DFT results

SevenNet-0 (machine-learned potential) gives $\mathrm{C_{N}}$ (site 5 of 6) in ScAl$_5$N$_6$ [Cm] (1 in 18) an energy of substitution of 3.42 eV.